RuCu3Ni5 in Imm2 was studied in DFT (PBEsol), where its density of states within about 0.4 eV of the Fermi level equals 1.276 states/eV per atom, its spin polarisation near the Fermi level equals -22.61 %, its shear modulus (Hill average) equals 85.30 GPa, its Young's modulus (Hill average) equals 225.8 GPa, its highest zone-centre vibration of the computed cell equals 266.1 cm⁻¹ and its largest spin moment on one atom equals 1.069 μB. A neutral S self-interstitial (S_i) in ZrMoS4 in P-3m1 (48-atom simulation cell) was studied in rVV10 (remark: doubtful: the cells may differ in a second way, such as a distortion that only some of them made, so their differences needn't come from the stated change), where its density of states within about 0.4 eV of the Fermi level equals 0.298 states/eV per atom. A neutral vacant Si site (Va_Si) (site 1 of 3) in Ge2Si3C5 in Imm2 (50-atom simulation cell) was studied in DFT (PBEsol), where its density of states within about 0.4 eV of the Fermi level equals 0.172 states/eV per atom. Neutral Co on the Ti site (Co_Ti) (12-fold site) in Ti2NbCo3 in Imma (24-atom simulation cell) was studied in hybrid DFT (HSE06), where its density of states within about 0.4 eV of the Fermi level equals 0.393 states/eV per atom, its spin polarisation near the Fermi level equals 27.35 %, its net spin moment of the cell equals 16.54 μB and its largest spin moment on one atom equals 2.122 μB. Within SOGGA11, a neutral H interstitial in CaNi4Sb2 in P42/mnm (28-atom cell) is found to have a density of states within about 0.4 eV of the Fermi level of 0.843 states/eV per atom. Within DFT (PBEsol), V2CoAl in I4/mmm is found to have a density of states within about 0.4 eV of the Fermi level of 0.930 states/eV per atom, a spin polarisation near the Fermi level of 0.59 % and a largest spin moment on one atom of 0.349 μB. A neutral vacant vanadium site (Va_V) (site 1 of 2) in WV2IrO8 in Imm2 (36-atom simulation cell) was studied in DFT (PBEsol), where its density of states within about 0.4 eV of the Fermi level equals 0.395 states/eV per atom, its spin polarisation near the Fermi level equals 14.98 %, its net spin moment of the cell equals 0.773 μB and its largest spin moment on one atom equals 0.406 μB. Within DFT (LDA), Mn3Ge in P6_3/mmc is found to have a density of states within about 0.4 eV of the Fermi level of 1.297 states/eV per atom, a spin polarisation near the Fermi level of 40.08 % and a largest spin moment on one atom of 1.215 μB. When it is measured, the ordered moment is 2.4 μB (D0_19, for Mn, 77 K, composition Mn3.4Ge). Substitutional Ca on the Sr site (Ca_Sr) in SrCu2O3 in Pmmn (site fraction 1/8) was studied in DFT (r2SCAN), where its density of states within about 0.4 eV of the Fermi level equals 0.298 states/eV per atom. Within SG4, substitutional Zr on the Sc site (Zr_Sc) in MgScNiCu in F-43m (site fraction 1/8) is found to have a density of states within about 0.4 eV of the Fermi level of 0.666 states/eV per atom. Ti4CrCN4 in R3m was studied in DFT (PBEsol), where its density of states within about 0.4 eV of the Fermi level equals 0.397 states/eV per atom, its spin polarisation near the Fermi level equals 5.80 % and its largest spin moment on one atom equals 1.997 μB. Within DFT (r2SCAN), substitutional Hf on the vanadium site (Hf_V) in TaVPt6 in P4/mmm (site fraction 1/4) (remark: doubtful) is found to have a density of states within about 0.4 eV of the Fermi level of 0.473 states/eV per atom and a spin polarisation near the Fermi level of 57.47 %.